Computed values

| Formula | Symmetry | System | Functional | Remark | Result |
|---|---|---|---|---|---|
| MoTlOCl4 | C2 | +1.5% biaxial strain in the (100) plane | r2SCAN+rVV10 | - | maximum first-shell O–neighbour separation r_max 1.684 Å; out-of-plane strain normal to (100) -1.593 % |
| ordered LiCl0.75Br0.25 | #221 | +2.4% biaxial strain in the (001) plane, other dimensions held | r2SCAN | - | strain energy 4.507 meV per atom; direction-averaged in-plane stress σip (positive for tension) 1.577 GPa |
| lutetium aluminum niobium oxide LuAlNb2O8 | #8 | on the lattice of LuGaNb2O8 | HSE06 | - | computed E_gap 4.83 eV |
| intermetallic W2IrNi | #25 | - | HSE06 | doubtful: differences from other cells or methods may come from unequal k-meshes, smearings or other settings | lowest optical phonon frequency at Γ (imaginary shown as negative) 83.40 cm⁻¹ |
| full-Heusler NbFe2Al | #225 | -2% biaxial strain in the (110) plane | vdW-DF | - | V/N 13.0 Å^3/atom |
| ordered Mg0.5Cd0.5O | #160 | - | PBEsol | doubtful | average electronic part of the relative permittivity 4.916; long-wavelength refractive index n∞ averaged over polarisation directions 2.217 |
| Ag2HgSnS2Te2 | Fmm2 | - | PBEsol | - | lowest optical phonon frequency at Γ (imaginary shown as negative) 14.02 cm⁻¹ |
| intermetallic RhAg2Ga | #123 | - | r2SCAN | - | density ρ 10.38 g/cm3; mean NN distance 2.687 Å; lattice parameter a 3.800 Å; cell parameter along the c axis 4.303 Å; ⟨d⟩ from the Ag site to its 12 NNs 2.809 Å |
| lithium magnesium titanium selenide Li2MgTiSe4 | #82 | - | r2SCAN | - | formation energy per atom -1.35 eV/atom |
| intermetallic NbV2Mn3Al6 | #44 | - | LAK | doubtful: it includes the strain energy of another functional's geometry | formation energy per atom -0.07 eV/atom |
| intermetallic CaMgIn2 | #225 | - | PET-OMAD-S (machine-learned potential) | - | V/N 24.3 Å^3/atom |
| ZnGa2Se4 | P-42m | - | PBEsol | - | formation energy per atom -0.61 eV/atom |
| nickel indium antimonide Ni4InSb | #12 | - | HSE06 | - | computed E_gap 0.00 eV |
| KNaH4N2 | #6 | - | RPA@r2SCAN | - | formation energy per atom -0.33 eV/atom |
| potassium silver antimonide K2AgSb | #63 | -0.75% uniaxial strain along [100] | PBEsol | - | static relative permittivity 12.1 |
| B4Al2PSb5 | #156 | - | r2SCAN | - | electronic density of states near the Fermi level (within about 0.4 eV) 0.116 states/eV per atom |